DFT results

crystal; system; theory; remark; shift in adsorption energy vs. the clean surface (positive if weaker) [eV]
HCOOH adsorbed on the Mo(321) surface at an ethylbenzene precoverage of 1.2 nm⁻²; 1.67 nm² cell, PhEt: ethylbenzene; optB88-vdW//rev-vdW-DF2; "the same calculation in rev-vdW-DF2 missed its lab check on clean surfaces; the clean surface's cell may differ in width"; -0.08
Co(CO)3(NO) adsorbed on Si-terminated CoSi2(111) precovered with 5.4 CH3 per nm²; 1.12 nm² cell; optB88-vdW//rev-vdW-DF2; "the same calculation in rev-vdW-DF2 missed its lab check on clean surfaces; the surface itself rearranges; it binds differently on the clean surface"; -0.62